{"compound": "ordered Na0.5Li1.5Mo3Se4", "space_group": "R-3", "method": "r²SCAN", "B0 [GPa]": 58}
{"compound": "La3YSi4O13", "space_group": "P-1", "method": "r²SCAN", "B0 [GPa]": 96}
{"compound": "Nb4In2SnB2", "space_group": "P-6m2", "method": "r²SCAN+rVV10", "B0 [GPa]": 138}
{"compound": "Ca3Al2As2Se2", "space_group": "R-3m", "method": "r²SCAN+rVV10", "B0 [GPa]": 60}